Formula & Symmetry & Method & Result \\
\hline
CeCuOS & P4/nmm & r²SCAN & bandgap pressure coefficient α_P -36.9 meV/GPa; computed change in band gap per unit volumetric strain 3.24 eV; computed derivative of the smallest direct gap with respect to ln V 2.38 eV; d ln μ/d ln V of the magnetic moment μ 0.12; bulk modulus B 87.8 GPa \\
Ca2Pt4ZnSb3 & P-4m2 & r²SCAN & unscreened Drude plasma energy 4.50 eV; lowest principal unscreened plasma frequency 4.05 eV; ħω of the lowest plasmon 13.59 eV; −ε_1/ε_2 at 633 nm 0.31; solar-weighted absorptance of an optically thick sample 43 %; fraction of daylight transmitted by a 10-nm-thick film 39 % \\
TcRbCsO4 & P21/m, #11 & r²SCAN & occupation n_2p per O atom 4.9; barycentre of the filled part of the O 2p band referenced to the valence band edge E_v -4.70 eV \\
NiTiZr2 & P4mm, #99 & r²SCAN & imaginary part of the interband dielectric function at 0.5 eV 86; imaginary part of the interband dielectric function at 0.75 eV 80; imaginary part of the interband dielectric function at 1 eV 62; imaginary part of the interband dielectric function at 1.25 eV 45; imaginary part of the interband dielectric function at 1.5 eV 32; imaginary part of the interband dielectric function at 2 eV 23 \\
AlNi2Y2 & Cmmm, #65 & r²SCAN & hyperbolic spectral bandwidth Δ(ħω) 0.00 eV; mean imaginary part of the interband dielectric function from 800 to 2500 nm 34 \\
HfCrSe4 & C2/m, #12 & r²SCAN+rVV10 & local magnetic moment on Cr 2.74 μ_B \\
Cu3RhSr4 & Pmm2, #25 & r²SCAN & ħω_p 3.12 eV; Fermi velocity v_F (rms) 4.14 ×10⁵ m/s; bulk resistivity × electron mean free path 23.3 ×10⁻¹⁶ Ω m²; minimum plasma frequency 2.20 eV; ω_p,max 3.94 eV; resistivity–mean free path product along the best axis 15.2 ×10⁻¹⁶ Ω m² \\
AgSc3 & Immm, #71 & r²SCAN & electric field gradient V_zz at Ag -5.41 ×10²¹ V/m²; EFG asymmetry parameter η at the Ag site 0.69 \\
NpNa2KCl6 & R3, #146 & r²SCAN+rVV10 & d_NN(Na–Cl) 2.72 Å; d_NN(Np–Cl) 2.75 Å; d_NN(K–Cl) 3.03 Å \\
Tl5Te2Cl & I4/mcm & r²SCAN+rVV10 & single-crystal elastic constant C11 43.7 GPa; single-crystal elastic constant C12 20.2 GPa; single-crystal elastic constant C13 16.4 GPa; single-crystal elastic constant C33 44.3 GPa; single-crystal elastic constant C44 10.9 GPa; single-crystal elastic constant C66 11.8 GPa \\
MoCrNiIr & Pmmm & r²SCAN & local magnetic moment on Mo -0.64 μ_B; local magnetic moment on Cr 1.94 μ_B; local magnetic moment on Ni -0.25 μ_B; local magnetic moment on Ir -0.09 μ_B \\
SnAl2Ga2 & P4/mbm, #127 & r²SCAN & electronic DOS at the Fermi energy 0.35 per eV per atom \\